Ni4PtIrFe2 (No. 25) | optB88-vdW (remark: doubtful: it includes the strain energy of another functional's geometry) | formation energy from the elements -0.07 eV/atom
Al2CuPt (No. 8) | LAK (remark: doubtful: it includes the strain energy of another functional's geometry) | formation energy from the elements -0.61 eV/atom
SnHfSe4, 2D slab | WC | formation energy from the elements -0.81 eV/atom
AgPtMo3W3 (No. 47) | PET-MAD-S 1.6 (machine-learned potential) | formation energy from the elements 0.32 eV/atom
PtHfS4 (No. 10) | rVV10 | formation energy from the elements -1.00 eV/atom
Al5InN5P (No. 156) | LDA (remark: doubtful: it includes the strain energy of another functional's geometry) | formation energy from the elements -1.17 eV/atom
K4AlTaCl12 (R-3m) | AM05 (remark: doubtful: it includes the strain energy of another functional's geometry) | formation energy from the elements -1.76 eV/atom
Nb3HfN4 (No. 221) | SevenNet-l3i5 (machine-learned potential) | formation energy from the elements -1.15 eV/atom
WSnO5 (No. 38) | GGA-PBEsol | formation energy from the elements -1.85 eV/atom
Al5P3Sb2 (No. 160) | r²SCAN | formation energy from the elements -0.46 eV/atom
GaScN2 (No. 33) | PET-OMAD-S (machine-learned potential) | formation energy from the elements -1.16 eV/atom
Mn2SrB2O7 (No. 155) | PBE+U | formation energy from the elements -2.51 eV/atom
AuPt (No. 166) | PET-OMAD-S (machine-learned potential) | formation energy from the elements 0.04 eV/atom
RuCaO3 (No. 140) | revTPSS (remark: doubtful: it includes the strain energy of another functional's geometry) | formation energy from the elements -1.74 eV/atom
GeSiO4 (No. 46) | SCAN (remark: doubtful: it includes the strain energy of another functional's geometry) | formation energy from the elements -2.34 eV/atom
MnZnCo4S8 (F-43m) | PET-OMat-S (machine-learned potential) | formation energy from the elements -0.49 eV/atom
CdSiTe2 (P-6m2) | rev-vdW-DF2 | formation energy from the elements 0.15 eV/atom
WTaS4, 2D slab | GGA-PBE | formation energy from the elements -0.94 eV/atom
VKS2 (No. 160) | SevenNet-0 (machine-learned potential) | formation energy from the elements -1.01 eV/atom
NbRb3O8 (No. 121) | LDA (remark: doubtful: it includes the strain energy of another functional's geometry) | formation energy from the elements -1.70 eV/atom
SnSc3N (No. 221) | GGA-PBE | formation energy from the elements -1.28 eV/atom
AlV3C2 (No. 194) | PET-OMat-S (machine-learned potential) | formation energy from the elements -0.55 eV/atom
LiNaSe2 (No. 187) | PBE+D3(BJ) (remark: doubtful: it includes the strain energy of another functional's geometry) | formation energy from the elements -0.86 eV/atom
Pd2Pt2GeSi3 (No. 6) | SevenNet-0 (machine-learned potential) | formation energy from the elements -0.58 eV/atom
Al3Ga4Sb7 (No. 160) | GGA-PBEsol | formation energy from the elements -0.11 eV/atom
Sn3In3ZrCa (No. 99) | LDA (remark: doubtful: it includes the strain energy of another functional's geometry) | formation energy from the elements -0.30 eV/atom
MoTiCSi (No. 160) | GGA-PBEsol | formation energy from the elements -0.49 eV/atom
Nb2TaTiN4 (No. 156) | GGA-PBEsol | formation energy from the elements -1.44 eV/atom
Ni20V3B6 (No. 225) | GGA-PBE | formation energy from the elements -0.31 eV/atom
Ca5CdO6 (Cm) | r²SCAN (remark: doubtful: it includes the strain energy of another functional's geometry) | formation energy from the elements -2.80 eV/atom
Sn2NiPd (No. 26) | GGA-PBEsol (remark: doubtful: it includes the strain energy of another functional's geometry) | formation energy from the elements -0.34 eV/atom
ZnGeN2 (No. 160) | WC (remark: doubtful: it includes the strain energy of another functional's geometry) | formation energy from the elements -0.14 eV/atom